{"compound": "N vacancy near the interface of SiO2 on Si3N4 (model 2)", "system": "distance to interface 2 = 0.4 Å, in a-SiO2, Si coordination number 3, E_F − E_VBM(a-Si3N4) = 0, μ from the N2 molecule", "method": "HSE06", "remark": "one site in one model; the defect moves or rebonds away from this site; not checked against measurements", "formation energy of the defect with charge q = 0 [eV]": 3.79, "formation energy of the defect with charge q = -1 [eV]": 5.73}
{"compound": "Si monovacancy near the interface between Si2N2O and Si(001)", "system": "5.0 Å inside the Si as measured from interface 2, site with 4 bonds to Si, E_F = 0 (VBM of Si), relative to elemental Si", "method": "HSE06", "remark": "one site in one model; a nearby site is lower; a lower state of another sort isn't counted; not checked against measurements", "formation energy of the defect with charge q = -1 [eV]": 4.18}
{"compound": "Hf(NH2)F2 adsorbate on the Hf/N-terminated HfN(100) facet", "method": "RPBE//rev-vdW-DF2", "remark": "the same calculation in rev-vdW-DF2 missed its lab check", "formation energy referenced to solid Hf and gas-phase HF, NH3 and H2 [eV]": -4.92}
{"compound": "Cu(P(CH3)3)Cp adsorbed on Al/Cu-terminated η2-CuAl(001) (axes b < c < a)", "method": "optB88-vdW//rev-vdW-DF2", "remark": "the same calculation in rev-vdW-DF2 missed its lab check", "formation energy (against Cu(P(CH3)3)Cp(g)) [eV]": -2.07, "formation energy referenced to solid Cu and gas-phase CH4, PH3 and H2 [eV]": 5.63}
{"compound": "Ru(Me-amd)(CO)2 adsorbed on Ru(10-15) precovered with 23.6 B per nm²", "system": "1.69 nm² cell, Me-amd: N,N'-dimethylacetamidinate", "method": "optB88-vdW//rev-vdW-DF2", "remark": "the same calculation in rev-vdW-DF2 missed its lab check on clean surfaces; the search may have missed a lower arrangement of the layer", "formation energy E_f with respect to solid ruthenium and gaseous CH4, NH3, H2O and H2 [eV]": 3.85}
{"compound": "interstitial H near the interface of HfO2 on Si(001)", "system": "0.1 Å into the amorphous HfO2 from interface 2, the lower (001) face of Si against HfO2, bonded to 2 Si at charge +1, bonded to 1 Si at charge -1, Fermi level at the VBM of Si, against H2 molecules", "method": "r2SCAN", "remark": "one site in one model; not checked against measurements", "formation energy of the defect with charge q = +1 [eV]": 0.49, "formation energy of the defect with charge q = -1 [eV]": 0.83}
{"compound": "interstitial F in amorphous InGaZnO4 of low density (5.24 g/cm³)", "system": "at a site where it rests at charge -1 as a fluoride ion, with F bonded to Zn at 2.05 Å, In at 2.19 Å, Fermi level at the conduction band minimum, against ½F2", "method": "HISS", "remark": "a learned potential made the glass; not checked against measurements; one site in one model", "formation energy at charge -1 [eV]": -3.68}
{"compound": "adsorbed SiH3SiHSiH3 on the silicon-terminated (10-12) surface of NbSi2 already bearing 3.9 N(CH3)2 per square nanometer", "system": "surface cell area 1.53 nm²", "method": "rev-vdW-DF2", "remark": "this method missed its lab check on clean surfaces; the surface itself rearranges; the layer rearranges into a higher form than its reference, and a lower one may exist; an adsorbed state may be short-lived", "formation energy relative to SiH4(g) and H2(g) [eV]": -0.94, "E_ads − E_ads(clean surface), positive if weaker [eV]": 0.71}
{"compound": "CCCH2O adsorbed on the Ir(100) surface", "method": "optB88-vdW//rev-vdW-DF2", "remark": "the same calculation in rev-vdW-DF2 missed its lab check", "E_f [CH4(g)/H2O(g)/H2(g) reference] [eV]": 3.45}
{"compound": "O_i in a-In-Zn-O (In:Zn = 5:1)", "system": "site hosting a peroxide (O–O) dimer at q = 0, O neighbours In at 2.19, 2.20, 2.64 Å and O neighbours In at 2.13, 2.29 Å, n-type limit with E_F at the CBM, O chemical potential from ½O2", "method": "DD-PBE0", "remark": "a learned potential made the glass; not checked against measurements, and a related check on crystals missed; a single hole may be bound too weakly; one site in one model; a lower form of another sort isn't counted", "formation energy at charge -1 [eV]": 0.33}
{"compound": "Ru(cyclo[C(CH2CH2)CHCHCHCH])(EtCp) adsorbed on Al/Ru-terminated RuAl(110)", "method": "r2SCAN+rVV10//rev-vdW-DF2", "remark": "the same calculation in rev-vdW-DF2 missed its lab check; an adsorbate's ring lies on the surface, and has nearly left its metal; the slab's lower magnetic state isn't used", "E_f [reference phases: Ru(s), CH4(g), H2(g)] [eV]": 13.43}
{"compound": "NH adsorbed on the Rh(100) surface", "method": "rev-vdW-DF2", "remark": "this method missed its lab check", "formation energy relative to NH3(g) and H2(g) [eV]": -0.46}
{"compound": "Al(CH3)2* on Al/Ir-terminated IrAl(110) precovered with 2.9 PF3/nm²", "system": "surface cell area 1.02 nm²", "method": "optB88-vdW//rev-vdW-DF2", "remark": "the same calculation in rev-vdW-DF2 missed its lab check on clean surfaces; a bond is so stretched that an adsorbate may be little more than its pieces", "E_f [reference phases: Al(s), CH4(g), H2(g)] [eV]": -0.53, "E_ads − E_ads(clean surface), positive if weaker [eV]": 0.00}
{"compound": "near-interface V_Si at the polar faces of 4H-SiC under nitrided SiO2", "system": "0.6 Å into the 4H-SiC from interface 1, the Si face, (0001), of 4H-SiC against nitrided SiO2, at a site bonded to 3 C + 1 N, Fermi level at the VBM of 4H-SiC, against Si", "method": "HISS", "remark": "one site in one model; not checked against measurements", "formation energy of the defect with charge q = -2 [eV]": 12.94, "formation energy of the defect with charge q = -3 [eV]": 16.37, "formation energy of the defect with charge q = -4 [eV]": 20.43}
{"compound": "adsorbed SiH2CH3 on the silicon-terminated (111) surface of NiSi2 already bearing 5.2 CH3 per square nanometer", "system": "surface cell area 1.15 nm²", "method": "RPBE//rev-vdW-DF2", "remark": "the same calculation in rev-vdW-DF2 missed its lab check on clean surfaces", "E_f [CH4(g)/SiH4(g)/H2(g) reference] [eV]": 0.69, "E_ads − E_ads(clean surface), positive if weaker [eV]": 0.62}
{"compound": "Hf(CH3) adsorbed on the Si-terminated HfSi(210) surface (b < c < a)", "method": "r2SCAN+rVV10//rev-vdW-DF2", "remark": "the same calculation in rev-vdW-DF2 missed its lab check", "E_f [reference phases: Hf(s), CH4(g), H2(g)] [eV]": 0.99}